formula	symmetry	theory	near-Fermi-level density of states (DOS, window half-width ≈ 0.4 eV) [states/eV per atom]
Y2Ir6Al3B	P-6m2	PBEsol	0.503
ScTiRu	Pmmm	r2SCAN-L	0.923